Computed values

Y₃InN₂ in P6₃/mmc, Hf atom occupying an Y lattice site (6-fold site), 1/18 substitution; DFT-LDA (remark: doubtful: it includes the strain energy of another functional's geometry); ΔE_sub -0.06 eV
Sr2InAu3Sn4 in P-4m2; PET-OMAD-S (machine-learned potential); mean atomic volume 25.2 A^3/atom
Hf₂Ti₂GeSi₇ in C2, As atom occupying a Ge lattice site, 1/4 substitution; hybrid DFT (HSE06); DOS near EF (about ±0.4 eV) 0.249 states/eV per atom
ordered La₄Ge₂.₅Sn₀.₅ in I-4, As atom occupying a Ge lattice site (site 1 of 2), 1/10 substitution; SevenNet-0 (machine-learned potential); ΔE_sub -1.19 eV
GaLuO₃ in Cmcm; MACE-MPA-0 (machine-learned potential); formation energy per atom -2.86 eV per atom
Sr₂CuO₂ClI (100) in I4mm, 9.9 Å slab; BEEF-vdW (remark: doubtful: it includes the strain energy of another functional's geometry); surface energy 0.77 J/m2
LuAuAl in P31m, Zn atom occupying an Al lattice site, 1/9 substitution; DFT (PBEsol); DOS near EF (about ±0.4 eV) 0.504 states/eV per atom
Mg6STe3Se2 in C2/m; DFT (r2SCAN); B0 57 GPa
Ta₃B₄ in Immm, Sr atom occupying a Ta lattice site (7-fold site), 1/15 substitution; DFT-LDA; DOS near EF (about ±0.4 eV) 0.237 states/eV per atom
Sc₂CrH₆ (111) in Fm-3m, 3.7 Å slab; r²SCAN+rVV10 (remark: doubtful: it includes the strain energy of another functional's geometry); surface energy 1.19 J/m2
MnBiVO₅ in P1; PBEsol+U; highest spin moment of any atom 4.635 Bohr magnetons
V₂Pd₉Al in P4/mmm, Ta atom occupying a vanadium lattice site, 1/8 substitution; DFT (r2SCAN); DOS near EF (about ±0.4 eV) 0.696 states/eV per atom; degree of spin polarisation around EF 39.31 %; total spin magnetic moment of the cell 8.695 Bohr magnetons; highest spin moment of any atom 1.669 Bohr magnetons
Pd₃Cu₂ (001) in P4/mmm, 9.0 Å slab; DFT (PBEsol); workfunction 5.25 eV
TiPtCuAl in F-43m, neutral H interstitial, 32-atom cell; DFT (r2SCAN); maximum host-atom displacement 0.252 Å
BaZrN₂ in I-42d, C atom occupying a N lattice site, dopant: C, 25%; mBJ; total spin magnetic moment of the cell 1 Bohr magnetons; highest spin moment of any atom 0.347 Bohr magnetons
Zr3NbGa2C2 in P3m1; DFT (PBEsol); lowest ω_opt(Γ) (< 0 if imaginary) 72.35 cm^-1
La₂NiGa₆ (110) in Fm-3m, 9.4 Å slab; DFT (r2SCAN); mean nearest-neighbor separation 2.603 Å; film thickness t from the outermost nuclear positions 8.798 Å; minimum interatomic distance 2.291 Å
ZrTiSe2Te2, Ta substituting for Zr in a sheet, 1 in 12; BEEF-vdW (remark: doubtful); workfunction 4.97 eV
Cs2BaCd2Te4 in C2/m, (010) surface, 7.1 Å film; DFT (PBEsol); electron affinity 2.85 eV
Co₃Ni₂ (0001) in R-3m, 10.0 Å slab; PBEsol+DMFT; maximum long-time d-shell magnetic moment in the paramagnetic phase 0.880 Bohr magnetons; largest instantaneous d-shell magnetic moment 1.642 Bohr magnetons; quasi-particle mass in units of the bare band mass 2.487
Sc₃Cu₂Al₇ in C2/m, neutral missing Al atom (6-fold site), calculated in a cell of 36 atoms; DFT (r2SCAN); mean outward relaxation of the nearest neighbours around the defect -0.132 Å; maximum host-atom displacement 0.159 Å
Cs₃H₂F in I4/mmm; hybrid DFT (HSE06); mean atomic volume 30.6 A^3/atom
tetragonal zircon bismuth vanadium tetraoxide in I4₁/amd, W atom occupying a vanadium lattice site, 1/6 substitution; DFT (r2SCAN); cell length a 7.339 Å; unit-cell parameter c 6.525 Å; mean distance between the dopant and its 4 nearest neighbours 1.770 Å; ΔV_atom/V_atom 2.291 %
Rh₄Sn₃As in Pm, Ni atom occupying a Rh lattice site (next to 1 As, 2 Rh and 5 Sn), 1/16 substitution; hybrid DFT (HSE06); ΔE_sub 0.66 eV
ordered WTe₁.₂₅S₀.₇₅ in Cm; DFT (r2SCAN) (remark: doubtful: it includes the strain energy of another functional's geometry); formation energy per atom -0.37 eV per atom
YScInAl in F-43m, neutral Al-on-Y antisite, calculated in a cell of 32 atoms; TASK; DOS near EF (about ±0.4 eV) 0.462 states/eV per atom
Ta₂VSi₂ in P4/mbm, Cr atom occupying a vanadium lattice site, 1/6 substitution; DFT (PBEsol) (remark: doubtful); DOS near EF (about ±0.4 eV) 0.629 states/eV per atom; degree of spin polarisation around EF 1.75 %; total spin magnetic moment of the cell 1.792 Bohr magnetons; highest spin moment of any atom 1.468 Bohr magnetons
MgZr₃ (001) in Pmmn, 11.0 Å slab; DFT (r2SCAN); surface energy 1.42 J/m2
ZrPtZnIn (110) in F-43m, 6.9 Å slab; r²SCAN+SOC; workfunction 4.34 eV
Mo4GaS8 in F-43m, Se substituting for S (3-fold site), 12.5% Se; DFT (PBEsol) (remark: doubtful: the cells may differ in a second way, such as a distortion that only some of them made, so their differences needn't come from the stated change); DOS near EF (about ±0.4 eV) 0.515 states/eV per atom
Hf₃C₂Si in P6₃/mmc, neutral missing Hf atom (6-fold site), pure-element reservoirs, 36-atom supercell; SevenNet-0 (machine-learned potential); E_form 6.51 eV
Zr₂Ti₃Si₄ (010) in P2₁/c, 10.2 Å slab; MACE-MPA-0 (machine-learned potential); surface energy 2.30 J/m2